ZrHf₄C₄N (R3m, No. 160), neutral interstitial N (Nᵢ), calculated in a cell of 40 atoms | r2SCAN meta-GGA | maximum atomic displacement in the host lattice 0.164 angstrom
Zn₁₁Y₃ (C2/m, No. 12), neutral O interstitial (Oᵢ), calculated in a cell of 28 atoms | r2SCAN meta-GGA | maximum atomic displacement in the host lattice 0.141 angstrom
Cd₆S₅Se (Pmmm, No. 47), neutral interstitial Cd (Cdᵢ), calculated in a cell of 24 atoms | r2SCAN meta-GGA | maximum atomic displacement in the host lattice 0.506 angstrom
NbHf₄N₄ (I4/m, No. 87), neutral H interstitial (Hᵢ), calculated in a cell of 36 atoms | r2SCAN meta-GGA | maximum atomic displacement in the host lattice 0.042 angstrom